Simulation summary

At the r²SCAN level, Ca$_{3}$LaPd$_{8}$ (No. 160) shows a CIE L* of 78, a CIELAB a* of 4, a b* of 7 and a metric chroma C*$_{ab}$ of 8.
According to r²SCAN, MgNiIn2 (Cmcm) has a CIE L* of 80, a CIELAB a* of -1, a b* of -8 and a metric chroma C*$_{ab}$ of 8.
According to r²SCAN, Sc$_{2}$InO (No. 63) has a CIE L* of 75, a CIELAB a* of 0.00, a b* of 3 and a metric chroma C*$_{ab}$ of 3.
At the r²SCAN level, Pd$_{2}$AuGa (No. 69) shows a CIE L* of 83, a CIELAB a* of 0.00, a b* of 4 and a metric chroma C*$_{ab}$ of 4.